Calculations on Zr2Hf3C2 (space group P3m1) with GGA-PBEsol yield a resistivity times mean free path of 23.6 10⁻¹⁶ Ω m², a resistivity times mean free path, along the best axis of 16.7 10⁻¹⁶ Ω m², a resistivity times mean free path, along the worst axis of 137.6 10⁻¹⁶ Ω m², a spin polarisation of the current, negative for the minority spin of 0.00 % and a ratio of the middle to the lowest plasma frequency of 3.3.
Calculations on GaLi3Ge2 (space group Cmcm) with r2SCAN meta-GGA yield a resistivity times mean free path of 15.9 10⁻¹⁶ Ω m², a resistivity times mean free path, along the best axis of 7.8 10⁻¹⁶ Ω m², a resistivity times mean free path, along the worst axis of 35.1 10⁻¹⁶ Ω m² and a spin polarisation of the current, negative for the minority spin of 0.00 %.
Calculations on Ta3CaO6 (space group Immm) with r2SCAN meta-GGA yield a resistivity times mean free path of 36.8 10⁻¹⁶ Ω m², a resistivity times mean free path, along the best axis of 21.0 10⁻¹⁶ Ω m², a resistivity times mean free path, along the worst axis of 106.7 10⁻¹⁶ Ω m² and a spin polarisation of the current, negative for the minority spin of 0.00 %.
Calculations on Sn2In8O15 (space group C2/c) with r2SCAN meta-GGA yield a resistivity times mean free path of 40.9 10⁻¹⁶ Ω m², a resistivity times mean free path, along the best axis of 35.7 10⁻¹⁶ Ω m², a resistivity times mean free path, along the worst axis of 53.7 10⁻¹⁶ Ω m² and a spin polarisation of the current, negative for the minority spin of 0.00 %.
With r2SCAN meta-GGA, we obtain for La6Sr21O26 (space group I4/mmm) a resistivity times mean free path of 39.9 10⁻¹⁶ Ω m², a resistivity times mean free path, along the best axis of 37.1 10⁻¹⁶ Ω m², a resistivity times mean free path, along the worst axis of 46.7 10⁻¹⁶ Ω m² and a spin polarisation of the current, negative for the minority spin of 0.00 %.
Calculations on Nb3Ta3Te8 (space group P-6) with r2SCAN meta-GGA yield a resistivity times mean free path of 43.6 10⁻¹⁶ Ω m², a resistivity times mean free path, along the best axis of 15.8 10⁻¹⁶ Ω m², a resistivity times mean free path, along the worst axis of 359.9 10⁻¹⁶ Ω m² and a spin polarisation of the current, negative for the minority spin of 0.00 %.
Calculations on SrLiO (space group P4/nmm) with r2SCAN meta-GGA yield a resistivity times mean free path of 35.3 10⁻¹⁶ Ω m², a resistivity times mean free path, along the best axis of 23.9 10⁻¹⁶ Ω m², a resistivity times mean free path, along the worst axis of 638.3 10⁻¹⁶ Ω m² and a spin polarisation of the current, negative for the minority spin of 0.00 %.
Calculations on Th4Ca2P5 (space group P-3m1) with r2SCAN meta-GGA yield a resistivity times mean free path of 25.2 10⁻¹⁶ Ω m², a resistivity times mean free path, along the best axis of 18.3 10⁻¹⁶ Ω m², a resistivity times mean free path, along the worst axis of 102.4 10⁻¹⁶ Ω m² and a spin polarisation of the current, negative for the minority spin of 0.00 %.